DFT results

monoclinic HfO2 in P2_1/c, Si on the Hf site (SiHf), C1 geometry, q = +1 | r2SCAN meta-GGA | average distance between the defect Si atom and 3 neighboring O atoms 1.746 angstrom | total spin moment m_spin 1 μB